First-principles data

ilmenite SnCdO3, neutral Sn vacancy, 30-atom supercell | LDA | total spin moment per cell: 4 Bohr magnetons | largest on-site spin moment: 0.470 Bohr magnetons
NaHS (P21/m), neutral H vacancy, 36-atom supercell | LDA | total spin moment per cell: 1 Bohr magnetons | largest on-site spin moment: 0.348 Bohr magnetons
Rb2IrF6 (P-3m1), neutral Ir interstitial, 27-atom cell | PBE | total spin moment per cell: 3.984 Bohr magnetons | largest on-site spin moment: 0.762 Bohr magnetons
2H beta-GaSe, C incorporated on the Ga sublattice, 1 out of 16 | optB88-vdW (remark: doubtful: the moment doesn't fit the electron count, so bands are partly filled on this k-mesh) | total spin moment per cell: 0.556 Bohr magnetons | largest on-site spin moment: 0.137 Bohr magnetons
SnSiO4 (P2), N incorporated on the O sublattice (site 5 of 6), x_N = 4.17% | PBE+D3 | total spin moment per cell: 1 Bohr magnetons | largest on-site spin moment: 0.757 Bohr magnetons
CdZnTe2 (P3m1), Sb substituting for Cd (site 3 of 3), 1 in 12 | PBE+D3 (remark: doubtful: the moment doesn't fit the electron count, so bands are partly filled on this k-mesh) | total spin moment per cell: 0.673 Bohr magnetons | largest on-site spin moment: 0.464 Bohr magnetons
SrSi6N8 (Imm2), C incorporated on the N sublattice (site 1 of 3), x_C = 12.5% | r2SCAN | total spin moment per cell: 1 Bohr magnetons | largest on-site spin moment: 0.361 Bohr magnetons
HfSiC2 (P3m1), P incorporated on the C sublattice (next to 1 Hf and 3 Si), x_P = 8.33% | PBEsol (remark: doubtful) | total spin moment per cell: 0.360 Bohr magnetons | largest on-site spin moment: 0.045 Bohr magnetons
antiperovskite MgCNi3, neutral antisite Ni on the Mg sublattice, 35-atom supercell | PBE | total spin moment per cell: 0.999 Bohr magnetons | largest on-site spin moment: 0.489 Bohr magnetons
Sb3GaSe4Te2, Br incorporated on the Se sublattice (site 1 of 4) in a sheet, 1 out of 8 | PBE+D3(BJ) (remark: doubtful) | total spin moment per cell: 0.006 Bohr magnetons | largest on-site spin moment: 0.001 Bohr magnetons
Mg2Zn3O5 (R3m), N substituting for O (site 4 of 5), 1 in 15 | PBE (remark: doubtful: the moment doesn't fit the electron count, so bands are partly filled on this k-mesh) | total spin moment per cell: 0.750 Bohr magnetons | largest on-site spin moment: 0.295 Bohr magnetons
Al2GaN3 (P3m1), C incorporated on the N sublattice (site 2 of 6), x_C = 16.7% | r2SCAN (remark: doubtful) | total spin moment per cell: 0.235 Bohr magnetons | largest on-site spin moment: 0.076 Bohr magnetons
ZrHf2Se6 (C2/m), neutral Hf vacancy, 27-atom supercell | r2SCAN+D3(BJ) (remark: doubtful: the moment doesn't fit the electron count, so bands are partly filled on this k-mesh) | total spin moment per cell: 1.778 Bohr magnetons | largest on-site spin moment: 0.246 Bohr magnetons
SnGeSi2O8 (Imm2), neutral Si vacancy (site 1 of 2), 36-atom cell | PBEsol (remark: doubtful: the moment doesn't fit the electron count, so bands are partly filled on this k-mesh) | total spin moment per cell: 3.778 Bohr magnetons | largest on-site spin moment: 0.446 Bohr magnetons
CaS (I4/mmm), neutral interstitial H, (001)-oriented, in-plane biaxial strain of -1.5%, supercell size 32 atoms | LDA | total spin moment per cell: 1 Bohr magnetons | largest on-site spin moment: 0.263 Bohr magnetons
Al3InP4 (P3m1), neutral In vacancy, 32-atom supercell | LDA (remark: doubtful: the moment doesn't fit the electron count, so bands are partly filled on this k-mesh) | total spin moment per cell: 0.899 Bohr magnetons | largest on-site spin moment: 0.598 Bohr magnetons
AlInCdO4 (R3m), Hg incorporated on the In sublattice, at a (0001) biaxial strain of +1.5% (ordered structure's axes), site fraction 1/4 | PBEsol | total spin moment per cell: 0.999 Bohr magnetons | largest on-site spin moment: 0.152 Bohr magnetons
HfZr2SiO8 (Cmmm), neutral Hf vacancy, 48-atom supercell | PBE | total spin moment per cell: 3.926 Bohr magnetons | largest on-site spin moment: 0.367 Bohr magnetons
2H-SiC, neutral Si vacancy, 36-atom supercell | LDA (remark: doubtful) | total spin moment per cell: 0.222 Bohr magnetons | largest on-site spin moment: 0.259 Bohr magnetons
MgCdSTe (P3m1), Ag substituting for Cd, under +1% of biaxial strain in the (0001) plane (on the ordered crystal's own axes), 25% Ag | LAK (remark: doubtful: the moment doesn't fit the electron count, so bands are partly filled on this k-mesh) | total spin moment per cell: 0.522 Bohr magnetons | largest on-site spin moment: 0.128 Bohr magnetons
In4AlP3As2 (Cm), neutral P vacancy (next to 1 Al and 3 In), 30-atom cell | PBEsol (remark: doubtful) | total spin moment per cell: 0.098 Bohr magnetons | largest on-site spin moment: 0.008 Bohr magnetons
Sr2NI (R-3m), C incorporated on the N sublattice, 1 out of 7 | PBEsol (remark: doubtful) | total spin moment per cell: 0.999 Bohr magnetons
orthorhombic CrVO4 (Cmcm), Mo substituting for V, 25% Mo | PBE | total spin moment per cell: 12.9 Bohr magnetons | largest on-site spin moment: 2.401 Bohr magnetons
Sn3PbO8 (Cmmm), neutral Sn vacancy (site 1 of 2), 24-atom supercell | PBE | total spin moment per cell: 4 Bohr magnetons | largest on-site spin moment: 0.545 Bohr magnetons
α-PbO2-type SiO2, neutral Si vacancy, 24-atom supercell | PBE | total spin moment per cell: 4 Bohr magnetons | largest on-site spin moment: 0.455 Bohr magnetons
n = 2 Ruddlesden–Popper Ti2Sr3O7, neutral Sr vacancy (12-fold site), 24-atom supercell | PBEsol+U (remark: doubtful: the moment doesn't fit the electron count, so bands are partly filled on this k-mesh) | total spin moment per cell: 1.711 Bohr magnetons | largest on-site spin moment: 0.367 Bohr magnetons
In4TeSe2S (P3m1), neutral In vacancy (site 2 of 4), 32-atom cell | vdW-DF2 (remark: doubtful: the moment doesn't fit the electron count, so bands are partly filled on this k-mesh) | total spin moment per cell: 0.555 Bohr magnetons | largest on-site spin moment: 0.064 Bohr magnetons
InP, neutral P vacancy, 32-atom supercell | PBE (remark: doubtful) | total spin moment per cell: 0.323 Bohr magnetons | largest on-site spin moment: 0.013 Bohr magnetons
TiZrS4 (P-3m1), neutral Zr vacancy, 24-atom supercell | PBE+D3(BJ) (remark: doubtful: the moment doesn't fit the electron count, so bands are partly filled on this k-mesh) | total spin moment per cell: 2.139 Bohr magnetons | largest on-site spin moment: 0.197 Bohr magnetons
AlGaN2 (Cm), neutral Al vacancy (site 1 of 2), biaxially strained by -3.6% in the (100) plane ({0001} in hexagonal notation), cell of 32 atoms | PBE (remark: doubtful: the moment doesn't fit the electron count, so bands are partly filled on this k-mesh) | total spin moment per cell: 2.5 Bohr magnetons | largest on-site spin moment: 0.485 Bohr magnetons
Ga4Se3S (P3m1), Ge incorporated on the Ga sublattice (site 1 of 4), 1 out of 16 | optB86b-vdW (remark: doubtful: the moment doesn't fit the electron count, so bands are partly filled on this k-mesh) | total spin moment per cell: 0.637 Bohr magnetons | largest on-site spin moment: 0.096 Bohr magnetons
CdZnGe2O6 (R3), neutral Ge vacancy (site 1 of 2), 40-atom cell | LDA | total spin moment per cell: 3.999 Bohr magnetons | largest on-site spin moment: 0.426 Bohr magnetons